Calculated properties

cubic Laves phase Al2La, pressure: 1.5 GPa / PET-OMAD-S (machine-learned potential) / wavenumber of the lowest-lying optical phonon at the Brillouin zone centre (negative if imaginary): 86.48 cm⁻¹
nickeline (NiAs) [P63/mmc], -1.6% biaxial strain in the (0001) plane / SevenNet-0 (machine-learned potential) / wavenumber of the lowest-lying optical phonon at the Brillouin zone centre (negative if imaginary): 104.9 cm⁻¹
PtSe2, two-dimensional (2D) nanosheet, lattice fixed to that of PtS2 / PET-MAD-S 1.6+D3(BJ) (machine-learned potential) / wavenumber of the lowest-lying optical phonon at the Brillouin zone centre (negative if imaginary): 160.3 cm⁻¹
YSeH [No. 187], +2.4% uniaxial strain parallel to [11-20] / GGA-PBEsol / wavenumber of the lowest-lying optical phonon at the Brillouin zone centre (negative if imaginary): 185.2 cm⁻¹
Hg5S3Se2 [No. 160] / Stillinger-Weber (force field) / wavenumber of the lowest-lying optical phonon at the Brillouin zone centre (negative if imaginary): 28.15 cm⁻¹
tetragonal rutile SnO2, +3% uniaxial strain parallel to [001] / r2SCAN meta-GGA / wavenumber of the lowest-lying optical phonon at the Brillouin zone centre (negative if imaginary): 125.7 cm⁻¹
Rb2NiTe2 [Immm] / PET-MAD-S 1.6 (machine-learned potential) / wavenumber of the lowest-lying optical phonon at the Brillouin zone centre (negative if imaginary): 43.99 cm⁻¹
InHF2 [No. 123], +3% equibiaxial strain in (001) / GGA-PBE / wavenumber of the lowest-lying optical phonon at the Brillouin zone centre (negative if imaginary): 101.5 cm⁻¹ / ε∞ (isotropic average): 2.871